GGA-PBEsol gives a neutral vacancy on the O sublattice (v_O) (site 4 of 4) in ZnV2O4 (space group R3m) (supercell of 28 atoms) (remark: doubtful: the cell isn't fully relaxed) a density of states within about 0.4 eV of the Fermi energy of 0.559 states/eV per atom, a near-E_F spin polarization of 76.96 %, a total spin magnetic moment of the cell of 16 μ_B and a max. atomic spin moment m_s of 1.609 μ_B. BEEF-vdW gives a (100)-oriented Fe2Pt2Ni3 surface (space group C2/m) (t_film = 4.1 Å) an electron work function of 4.9 eV. revTPSS predicts that a neutral O interstitial in CrMn2C (space group Cmcm) (24-atom cell) has a density of states within about 0.4 eV of the Fermi energy of 0.910 states/eV per atom. SOGGA predicts that the (11-20) surface of NiAuSn6 (space group R-3) (12.7 Å film) has a density of states within about 0.2 eV of the Fermi energy of 0.486 states/eV per atom. GGA-PBEsol predicts that Cr7Fe (space group R-3m) has a density of states within about 0.4 eV of the Fermi energy of 0.993 states/eV per atom, a near-E_F spin polarization of 12.39 % and a max. atomic spin moment m_s of 1.392 μ_B. GGA-PBEsol predicts that a neutral Y self-interstitial (Y_i) in Y4FeGa12 (space group Im-3m) (supercell of 34 atoms) has a density of states within about 0.4 eV of the Fermi energy of 0.405 states/eV per atom and a max. atomic spin moment m_s of 0.000 μ_B. r2SCAN+SOC gives a (100)-oriented YPt2Cu surface (space group I4/mmm) (t_film = 6.1 Å) (remark: doubtful) a density of states within about 0.2 eV of the Fermi energy of 0.481 states/eV per atom. r²SCAN predicts that Ca4AlSn3 (space group I4/mcm) has a density of states within about 0.4 eV of the Fermi energy of 0.223 states/eV per atom. r²SCAN predicts that the (101) surface of ZrTa2Fe3 (space group P4/mmm) (11.6 Å film) has a density of states within about 0.2 eV of the Fermi energy of 0.724 states/eV per atom, a near-E_F spin polarization of 22.16 % and a max. atomic spin moment m_s of 2.811 μ_B. GGA-PBEsol predicts that a substitutional Nb impurity at the Mn site (Nb_Mn) in G-phase MnAl12 (substituted fraction x = 1/4) has an energy of substitution of 0.2 eV. HSE predicts that a neutral Ti self-interstitial (Ti_i) in TiSnPtS6 (space group Cm) (supercell of 27 atoms) has a calculated width of the largest electronic gap close to E_F of 0.959 eV and a calculated HOMO-LUMO gap of 0.705 eV. r²SCAN predicts that a substitutional Zr impurity at the Co site (Zr_Co) (site 1 of 2) in C14 TaCo2 (substituted fraction x = 1/24) (remark: doubtful: two programs disagree under PBEsol) has a total spin magnetic moment of the cell of 35.27 μ_B. r2SCAN+rVV10 predicts that MnGeCl4 (space group C2/m) has a lattice parameter along the a axis of 11.79 Å, a b-axis length of 3.751 Å, a c lattice constant of 6.615 Å, a crystal density of 3.114 g/cm3, an avg. NN distance r_NN of 2.559 Å and a ∠(a, c) of the conventional cell of 100.9 deg. HSE gives a (110)-oriented MgRh2Al surface (space group P4/mmm) (t_film = 8.5 Å) a density of states within about 0.2 eV of the Fermi energy of 0.402 states/eV per atom. HISS predicts that the (001) facet of tolovkite (IrSbS) (space group P213) (t_film = 9.0 Å) has a calculated bandgap of 1.0 eV. HSE predicts that Pb substituting for Nb in rock-salt NbC (space group Fm-3m) (1 in 16) has a density of states within about 0.4 eV of the Fermi energy of 0.293 states/eV per atom.